r²SCAN predicts that Sn3Rh4Sr2 (Cmce, no. 64) has a Rh 4d PDOS per atom integrated over occupied states of 8.6, an E_F-referenced center of mass of the occupied Rh 4d partial DOS of -2.07 eV, a Sn 5s PDOS per atom integrated over occupied states of 1.4, an E_F-referenced center of mass of the occupied Sn 5s partial DOS of -7.88 eV, a Sn 5p PDOS per atom integrated over occupied states of 2.8 and an E_F-referenced center of mass of the occupied Sn 5p partial DOS of -3.12 eV.

r²SCAN+rVV10 gives GdOI (P4/nmm, no. 129) an I 5p PDOS per atom integrated over occupied states of 5.3 and a centre of gravity of the occupied I 5p states with respect to the top of the valence band of -1.40 eV.